Simulation summary

Calculations on AlGaCO (Pmm2) with MS2 (remark: doubtful: it includes the strain energy of another functional's geometry) yield an energy relative to the composition-weighted average of Al2CO and Ga2CO in their P-4m2 forms of -8.870 meV/atom. With MS2, we obtain for AlC2Ga3O2 (Fmm2) (remark: doubtful: it includes the strain energy of another functional's geometry) an energy relative to the composition-weighted average of Al2CO and Ga2CO in their P-4m2 forms of -13.12 meV/atom.